Calculated properties

ordered Ge0.25Si0.75O2 (R3m, No. 160); DFT-PBE; electron effective mass: 0.57 electron masses